DFT results

Within LDA, Ba2AlNbO6 (Fm-3m) (+3% uniaxial strain along [111]) is found to have a calculated band-gap energy of 2.89 eV.